Simulation summary

* Tb₂Rh₃Sn₅ (#36): r2SCAN average Bader charge of Tb 1.55 e, average Bader charge of Rh -1.17 e, average Bader charge of Sn 0.08 e